Computed values

| Crystal | Symmetry | measured | Theory | Result |
|---|---|---|---|---|
| δ′-SrSiO₃ | - | SrSiO3 (monoclinic, C2/c): density = 3.65 g/cm³ | r²SCAN | ρ_calc 3.98 g/cm^3; energy above the convex hull of competing phases 26 meV atom⁻¹; cohesive energy per atom 6.24 eV/atom |
| Zr₂CTe | P6₃/mmc | - | r²SCAN | ρ_calc 7.33 g/cm^3; energy above the convex hull of competing phases -29 meV atom⁻¹; cohesive energy per atom 6.36 eV/atom; electronic DOS g(E_F) 0.21 per eV per atom |
| Hf5C4O | C2/m | - | r²SCAN | ρ_calc 12.83 g/cm^3; energy above the convex hull of competing phases 15 meV atom⁻¹; cohesive energy per atom 7.98 eV/atom; electronic DOS g(E_F) 0.22 per eV per atom |
| NbMn₃Pd₁₂ | P4/mmm | - | r²SCAN | ρ_calc 10.58 g/cm^3; energy above the convex hull of competing phases 40 meV atom⁻¹; cohesive energy per atom 4.45 eV/atom; electronic DOS g(E_F) 0.66 per eV per atom |